First-principles data

1. the gas-phase dissociative electron attachment e⁻ + MoCl2Br → MoCl2 + Br⁻: B2GP-PLYP-D3(BJ)//ωB97X-D3(BJ) (remark: not checked against measurements) 0 K thermochemical limit for the reaction 0.19 eV
2. tBuNHNH2 adsorbed on hydroxylated α-Al2O3(0001), with 15.3 bridging OH per nm², coverage 0.73 per nm², intact: r²SCAN+rVV10 (remark: not checked against measurements) electronic adsorption energy ΔE_ads, exothermic negative -0.91 eV